Simulation summary

Compound & Case & Theory & Remark & ΔE of reaction with adsorbates at infinite separation [eV] \\
\hline
reaction HCOOH* → HCO* + OH* on Ir(111) precovered with 1.9 hfac per nm² & 1.61 nm² cell, hfac: hexafluoroacetylacetonate & RPBE//rev-vdW-DF2 & not checked against measurements; the layer rearranges into a higher form than its reference, and a lower one may exist & 0.67 \\
surface reaction Rh(hfac)(CO)(ads) → Rh(CO)(ads) + hfac(ads) on Rh(100) & hfac: hexafluoroacetylacetonate & RPBE//rev-vdW-DF2 & this method puts whole depositions too far uphill & 0.27 \\
CH$_3$N(CH$_2$)CH$_3$(ads) → CH$_3$N(CH$_2$)CH$_2$(ads) + H(ads) on Al-terminated NiAl(100) & - & RPBE//rev-vdW-DF2 & not checked against measurements & -0.51 \\
Ru(C$_6$H$_6$)(chd)* → Ru(cyclo[CCHCHCHCHCH])(chd)* + H* step on the (0001) facet of Ru with a preadsorbed CO layer of 7.5 per nm² & 1.59 nm² cell, chd: 1,3-cyclohexadiene & rev-vdW-DF2 & this method puts whole depositions too far uphill; an adsorbate's ring lies on the surface, and has nearly left its metal & -1.54 \\